Computed values

| Crystal | Case | Functional | Remark | Result |
|---|---|---|---|---|
| free-standing (001) slab of polar orthorhombic (Pca21) ZrO2 with 12 cation layers | polar axis c, bare, faces named by its polarization as cut | one-shot HSE06 on r2SCAN+rVV10 orbitals and geometries | not checked against measurements; the film left that phase as it relaxed, and what it became depends on the search; the k-mesh can miss a band edge | ionisation energy of the positively polarised face 8.33 eV; IP on the negative side of the polarization 8.34 eV; EA of the positively polarized surface 3.07 eV; EA (negative polar face) 3.08 eV; calculated energy gap (counting any surface states) 5.26 eV |
| wurtzite AlN with Ca on 16.7% of the cation sites and Ti on 16.7% of the cation sites | (0001) film at +2% biaxial strain, one quasi-random Al32Ca8Ti8N48 cell | r2SCAN | not checked against measurements | low-frequency dielectric constant for E ⊥ c, clamped cell 10.64; clamped static relative permittivity along the c axis 13.20 |